Zn2CuZr3 (space group #123)
functional: r2SCAN
per-atom electron population of the occupied Zr(4d) states: 3.4
band center ε_4d − EF of occupied Zr states: -1.70 eV
per-atom electron population of the occupied Cu(3d) states: 9.6
band center ε_3d − EF of occupied Cu states: -3.21 eV
per-atom electron population of the occupied Zn(3d) states: 9.9
band center ε_3d − EF of occupied Zn states: -7.24 eV

Rh2PtK2Se6 (space group #12)
functional: r²SCAN+rVV10
per-atom electron population of the occupied K(3p) states: 6.0
band center ε_3p − E_VBM of occupied K states: -14.23 eV
per-atom electron population of the occupied Pt(5d) states: 8.4
band center ε_5d − E_VBM of occupied Pt states: -3.68 eV
per-atom electron population of the occupied Rh(4d) states: 7.9
band center ε_4d − E_VBM of occupied Rh states: -2.12 eV

WV6Ge (space group #200)
functional: r2SCAN
per-atom electron population of the occupied Ge(4p) states: 3.2
band center ε_4p − EF of occupied Ge states: -3.71 eV

Sn2Ni4Ca3 (space group #12)
functional: r2SCAN
per-atom electron population of the occupied Ni(3d) states: 9.0
band center ε_3d − EF of occupied Ni states: -1.56 eV
per-atom electron population of the occupied Sn(5s) states: 1.6
band center ε_5s − EF of occupied Sn states: -8.00 eV
per-atom electron population of the occupied Sn(5p) states: 3.6
band center ε_5p − EF of occupied Sn states: -2.95 eV

Zn6IrNi5 (space group #65)
functional: r2SCAN
per-atom electron population of the occupied Ni(3d) states: 9.1
band center ε_3d − EF of occupied Ni states: -1.81 eV
per-atom electron population of the occupied Ir(5d) states: 8.6
band center ε_5d − EF of occupied Ir states: -2.90 eV
per-atom electron population of the occupied Zn(3d) states: 10
band center ε_3d − EF of occupied Zn states: -7.43 eV

La3FeGaS7 (space group P63)
functional: r2SCAN
per-atom electron population of the occupied La(5d) states: 1.7
per-atom electron population of the occupied La(4f) states: 0.2
band center ε_4f − E_VBM of occupied La states: -2.32 eV
per-atom electron population of the occupied Fe(3d) states: 6.4
band center ε_3d − E_VBM of occupied Fe states: -3.24 eV
per-atom electron population of the occupied Ga(4s) states: 0.9

YPdGa2 (space group Cmcm)
functional: r2SCAN
per-atom electron population of the occupied Ga(4p) states: 2.2
band center ε_4p − EF of occupied Ga states: -2.85 eV

Cr2LaNaO8 (space group #119)
functional: r2SCAN
per-atom electron population of the occupied O(2p) states: 4.7
band center ε_2p − E_VBM of occupied O states: -1.89 eV